Computed values

[CrCl(H2O)4]⁺ cation in water, square pyramidal, quintet by B3LYP-D4/C-PCM with 12 explicit outer waters -> average Cr–Cl bond length 2.437 Å, mean bond length ⟨Cr–Ow⟩ 2.136 Å, H-bond count with outer waters (solute as donor) 8, number of hydrogen bonds accepted from outer-sphere water molecules 4